We ran rev-vdW-DF2 on CH₃C(CH₂)CH₃* on Al-terminated Ni₂Al₃(10-11) and found that its shortest bond from adsorbate C to surface Al is 2.03 Å and its longest C-C bond length within the adsorbate is 1.55 Å.